Calculated properties

formula  symmetry  system  method  remark  result
c-indium(III) oxide  -  self-trapped electron polaron  r²SCAN  no self-trapped carrier was found  polaron stabilization energy 0.00 eV
ZrCr₂  No. 141  (101)-oriented surface, outermost layer Zr, subsurface Cr  r²SCAN  -  E_vac − EF 3.91 eV
ordered Hf₀.₅Zr₀.₅O₂  No. 7  substitutional W impurity at the Hf site paired with a substitutional La impurity at the Hf site, ordered alloy phase  PBE0  -  (+1/+2) CTL above the VBM 0.86 eV; (0/+1) CTL above the VBM 3.62 eV; (-1/0) CTL above the VBM 4.08 eV; (-2/-1) CTL above the VBM 5.19 eV
Ti3WB4  Pm  (001) surface, ending in half a plane of Ti over B, B, Ti and W  r²SCAN  -  E_vac − EF 3.15 eV
SrNi₂P₂  No. 139  dilute-limit Mg incorporation  r²SCAN  it replaces Ni  ΔH_sol at saturation 1.22 eV; solute-induced volume change 7.4 Å³ per solute atom
Pt₂ZrAl  No. 194  (101̄1)-oriented surface, outermost layer a half-occupied layer of Al, subsurface Zr  r²SCAN  -  surface energy σ 2.12 J/m²
AgGaSiS₄  No. 82  substitutional N impurity at the S site  r2SCAN with HSE06 band edges  further charges may be stable  E_ZPL (electron capture, initial charge 0) 2.61 eV; structural relaxation energy after a defect of charge 0 captures an electron 0.41 eV; mean phonon energy of the q → q − 1 electron-capture transition with q = 0 57 meV; lower bound to the Huang-Rhys S factor for electron capture at a centre in charge state 0 7.1; classical activation energy for non-radiative electron capture by a centre of charge 0 2.99 eV; luminescence peak if a centre of charge 0 captures an electron radiatively 2.20 eV
zinc-blende Si₀.₅Ge₀.₅  No. 216  interstitial F paired with a substitutional As impurity at the Si site, ordered alloy phase  r²SCAN  As_Si–F_i(+2) can rearrange into a lower defect; F_i(+1) can rearrange into a lower defect; F_i can rearrange into a lower defect  pair binding energy ((As_Si–Fᵢ)⁺² formed from As_Si⁺¹ + Fᵢ⁺¹, positive if bound) -0.30 eV